Simulation summary

Al1 Ga1 Hg1 Ni3 (space group Pmmm) / r²SCAN / near-Fermi-level density of states (DOS, window half-width ≈ 0.4 eV): 0.457 states/eV per atom
Pd1 V6 W1 (space group Pmmm) / HSE / near-Fermi-level density of states (DOS, window half-width ≈ 0.4 eV): 0.577 states/eV per atom
Ir7 Pb6 Y4 (space group Im3̄m), +1% uniaxial strain along [001] / OFR2 / near-Fermi-level density of states (DOS, window half-width ≈ 0.4 eV): 0.412 states/eV per atom
Rh1 Sn2 (space group Cmce), +2% uniaxial strain along [100], other dimensions held / DFT-LDA (remark: doubtful: the average over energy may be far from the value at the Fermi level itself, and can even change the other way) / near-Fermi-level density of states (DOS, window half-width ≈ 0.4 eV): 0.390 states/eV per atom
ordered Hf₀.₅Zr₀.₅N (space group C2/m), +0.5% biaxial strain in the (001) plane / GGA-PBEsol / near-Fermi-level density of states (DOS, window half-width ≈ 0.4 eV): 0.311 states/eV per atom / strain energy: 0.824 meV/atom / average in-plane stress (σxx + σyy)/2 (tensile > 0): 2.486 GPa
Mo1 Se8 Ta3 (space group Imm2), +1% uniaxial strain along [100] / r2SCAN+D3(BJ) / near-Fermi-level density of states (DOS, window half-width ≈ 0.4 eV): 0.559 states/eV per atom / strain energy: 0.969 meV/atom / σ (uniaxial, tension positive): 1.481 GPa
Ca4Ir2PdPtN4 (space group Fmmm) / r²SCAN / near-Fermi-level density of states (DOS, window half-width ≈ 0.4 eV): 0.332 states/eV per atom
P1 S5 W1 (space group C2/c) / r2SCAN+SOC / near-Fermi-level density of states (DOS, window half-width ≈ 0.4 eV): 0.323 states/eV per atom